Calculations on HfSnSe4 (P4122) with r²SCAN yield a density of 6.31 g/cm³, an energy above competing phases of 55 meV/atom and a cohesive energy of 4.22 eV/atom. With Meep, on r2SCAN+rVV10 with the gap of HSE06, we obtain for Sb4O4BrF3 (P2_1/m) a wire-grid extinction ratio at 193 nm of 45.8 dB and a wire-grid transmittance at 193 nm of 27 %. Calculations on Ca3YAlGeTe2O14 (C2/m) with HSE yield a volume of 12 Å³ per atom. Calculations on Ag7AsSe2S4 (P2_13) with r²SCAN yield a bulk modulus of 47 GPa. Calculations on perovskite YGaO3 (Pnma) with r²SCAN yield a density of 6.25 g/cm³, an energy above competing phases of 31 meV/atom and a cohesive energy of 6.10 eV/atom. Calculations on KCu4Te2S (P4/mmm) with GGA-PBEsol yield a density of 5.92 g/cm³, an energy above competing phases of 80 meV/atom and a states at Fermi level of 0.35 per eV per atom. With r2SCAN+rVV10, we obtain for the (102) face of ordered In0.25Ga0.75As (I-42m) a surface energy of 0.8 J/m². Calculations on Mn2VO6 (P4_2/mnm) with r2SCAN+U yield a density of 4.99 g/cm³ and an energy above competing phases of 16 meV/atom. Calculations on the (111) face of VWTc2 (Fm-3m) with r²SCAN yield a surface energy of 3.1 J/m². Calculations on Al2Ti3Si2O13 (P312) with r²SCAN yield a hydrostatic piezoelectric coefficient of 0.0 pC/N, a largest piezoelectric shear coefficient of 1.2 pC/N and a largest coupling of a shear thickness vibration of 0.0 %. Calculations on Mo3Sb4AsTe2 (I4/mmm) with DD-r2SCANH with spin-orbit coupling yield an excess of the least direct gap over the band gap by DD-r2SCANH of 0.13 eV. With r2SCAN+U, we obtain for Mn4Ti3Ge5O20 (P-1) a largest atomic moment of 4.19 μB, a magnetisation of 0.00 T and a lead of parallel spins over the best other order of -2 meV per magnetic atom.